{"formula": "GdAlO3", "sg": "R-3c", "xc": "PBEsol+SOC", "remark": "doubtful", "largest on-site spin moment [μ_B]": 6.745, "maximum absolute m_orb over all atomic sites [μ_B]": 0.016, "lab value": "GdAlO3 (Pnma): ordered moment = 6.1 μB (for Gd, below 0.83 of the Néel temperature, neutron diffraction)"}